DFT results

r2SCAN meta-GGA run on NiBeAs in F-43m, No. 216 finished: net magnetization = 0.00 Bohr magnetons per atom
r2SCAN meta-GGA run on YThB5 in C2/c, (31-1) surface finished: surface energy σ = 1.49 J m-2
r2SCAN+U run on Pb2FeNbO6 in I4mm finished: rigidity modulus = 42 GPa, Young's modulus E = 110 GPa
r2SCAN meta-GGA run on CsBa2Pd2Si15 in F-43m, No. 216 finished: crystallographic density D_x = 4.04 g/cm3, decomposition energy (negative if stable) = 89 meV atom⁻¹, E_coh per atom = 4.34 eV/atom, total DOS at the Fermi energy = 0.36 per eV per atom
DFT (PBEsol) run on Li3B2C6 in Fmm2, No. 42 finished: crystallographic density D_x = 2.26 g/cm3, decomposition energy (negative if stable) = 18 meV atom⁻¹, total DOS at the Fermi energy = 0.12 per eV per atom
DD-RSH-CAM with spin-orbit coupling run on NH4In4I5 in P-4, No. 81 finished: calculated band gap E_g = 2.35 eV
a learned potential, quasi-harmonic to first order, on a structure that the potential relaxed and DFT didn't run on phosphorus oxynitride in I-43m, No. 217 finished: direction-averaged linear CTE at 300 K (MLIP) = 2.9 ppm/K, mean linear thermal expansion coefficient from 300 to 1000 K predicted by a machine-learning potential = 4.9 ppm/K, Grüneisen γ (300 K, ML potential) = 0.10, MLIP-predicted isochoric thermal pressure coefficient at 300 K = 0.12 MPa/K, axial thermal expansivity along a at T = 300 K using a machine-learned force field = 2.9 ppm/K, linear thermal expansion coefficient along the b axis at 300 K from a machine-learned potential = 2.9 ppm/K
perturbation theory (r2SCAN) run on Au6Sn7Si3P12 in R3, No. 146, temperature: 600, bands: hse06, carriers: holes, doping: 19 finished: high-frequency dielectric constant used as input to AMSET = 25.3
phonons alone in r2SCAN, at 300 K run on Li6Al2Si in P-3m1, No. 164 finished: electron λ_mfp (300 K, r2SCAN) = 10.1 nm
r2SCAN+rVV10, from the Fermi surface run on BaScSi in P4/nmm, No. 129 finished: direction-averaged plasma frequency = 2.10 eV
DFT (PBEsol) run on Ta5VRe4(110) slab in P4/mmm, No. 123 finished: surface energy σ = 3.27 J m-2
r2SCAN meta-GGA run on tetragonal inverse spinel zinc germanate finished: rigidity modulus = 78 GPa, Young's modulus E = 205 GPa
Meep, on r2SCAN run on Sr3AuSi3 in C2/m, gap: HSE06, wavelength: 365, period: 100, width: 30, height: 150 finished: wire-grid ER (365 nm) = 24.0 dB, TM transmittance of the wire grid at 365 nm = 65 %
r2SCAN, harmonic run on Mg2HfIr2Ag in P4/mmm finished: lowest zone-centre optical mode frequency calculated with r2SCAN (negative if imaginary) = 78 1/cm, ω_max(Γ) (r2SCAN, no LO-TO splitting) = 293 1/cm, softest cell-doubling zone-boundary phonon in r2SCAN (imaginary frequencies given as negative) = 34 1/cm, largest-magnitude imaginary frequency in the r2SCAN phonon spectrum (shown as negative, 0 if none) = 0 1/cm, maximum phonon frequency (r2SCAN) = 301 1/cm, ⟨ω_ph⟩ (r2SCAN) = 161 1/cm
r2SCAN+rVV10 run on Li2GeSe3 in Amm2 finished: ΔH_f = -0.90 eV/atom
HSE06 hybrid DFT run on SrLaZrTaO4N2 in P21 finished: calculated direct band gap = 3.06 eV, calculated energy gap including spin-orbit interaction = 3.02 eV, crystallographic density D_x = 7.24 g/cm3, decomposition energy (negative if stable) = 35 meV atom⁻¹